Calculated properties

Crystal	Space group	Case	Method	net magnetization [μ_B/atom]
V4Co3Ni5Sn4	P-43m, No. 215	-	AM05	0.0
Fe2AsPTe6	-	sheet	RPBE	0.0